DFT results

DFT-r2SCAN gives one F atom captured by the Mo monovacancy in MoC (molybdenum carbide) (P-6m2, #187) (F with 5 Mo and 4 C neighbors, host C shifted to off-lattice positions) a vibrational energy ħω of F in the fixed host (lowest of three modes) of 37 meV, a vibrational energy ħω of F in the fixed host (middle of three modes) of 41 meV and a vibrational energy ħω of F in the fixed host (highest of three modes) of 47 meV.